Simulation summary

formula  case  functional  remark  result
reaction cyclo[CH₂CH₂CH₂CH₂CH₂]* → cyclo[CH₂CH₂CH₂CH₂CH]* + H* on Si-terminated TaSi₂(10-12)  -  rev-vdW-DF2  not checked against measurements  ΔE_r (each adsorbed species calculated separately) -0.22 eV
clean W(110) surface  Mo(CO)6 adsorbed on a full inhibitor layer of isopropanol (bound by iPrOH → C3H7O* + ½ H2; 4.0 per nm²), 1.48 nm² cell, gas at 10 Pa  transition-state theory on optB88-vdW//r²SCAN+rVV10  not checked against measurements; it binds more strongly between the inhibitors; with estimated vibrations  log10 of the fractional coverage of physisorbed or chemisorbed intact molecules in equilibrium with the gas at 250 °C, not counting reactions -7.7
bare TiN(100) surface  reaction HfCp2Me2 → C12H15Hf* + H* (by C-H scission, with the H going to the surface's N; HfCp2Me2 = bis(cyclopentadienyl)dimethylhafnium), 1.16 nm² cell  rev-vdW-DF2//r²SCAN+rVV10  r2SCAN+rVV10 missed its lab check on barriers  reaction barrier from the adsorbed state 1.03 eV; E_TS − E(separated reactants) 0.23 eV
interstitial H near the interface of amorphous Al2O3 on amorphous InGaZn4O7  3.9 Å into the amorphous InGaZn4O7 from interface 2, bonded to 1 O at charge +1, bonded to 1 In + 1 Zn at charge -1, Fermi level at the VBM of amorphous InGaZn4O7, against H2 molecules  HISS  one site in one model; its depth differs with its charge; not checked against measurements  defect formation energy in charge state -1 3.89 eV
clean Mo(110) surface  reaction SiPh(OMe)3 → SiPh(OMe)2* + OMe* (SiPh(OMe)3 = trimethoxy(phenyl)silane), 1.12 nm² cell, gas at 10 Pa  transition-state theory on rev-vdW-DF2//r²SCAN+rVV10  this method missed its lab check on sticking probabilities; crowded by its periodic images  Arrhenius activation energy E_a with the adsorbed state as initial state, T = 250 °C 0.41 eV; log10(k/s⁻¹) from the adsorbed state at 250 °C 8.2; log10 of the reverse rate constant in s⁻¹ at 250 °C 3.0; log10 of forward reaction events per site per second at 250 °C, disregarding the reverse reaction 4.2
orthorhombic Hf₀.₅Zr₀.₅O₂(100)/amorphous Al₂O₃ stack  Hf atom (bonded to 7 O at 2.03 to 2.28 Å; 6.4 Å into the orthorhombic Hf0.5Zr0.5O2 from the interface) in a stack  hybrid DFT (HSE06)  one small model of the interface; the alloy is an ordered stand-in  ground-state IAO charge of Hf 1.55 e
gas-phase dissociative ionization e⁻ + BMe(OMe) → BMe + OCH3⁺ (rearranged) + 2 e⁻  -  PBE0-D3(BJ)//ωB97X-D3(BJ)  not checked against measurements  thermochemical onset at 0 K 12.17 eV
rutile SnO₂(110) fluorinated to 4.7 terminal and 4.7 bridging F/nm² and then modified by replacing 4.7 O/nm² at 2 F per O removed  1.29 nm² cell  r²SCAN+rVV10  a rebuilt layer, which a real surface needn't reach; sensitive to the slab's thickness  valence band maximum of the slab's upper half relative to vacuum -10.56 eV; conduction band minimum of the slab's upper half relative to vacuum -8.43 eV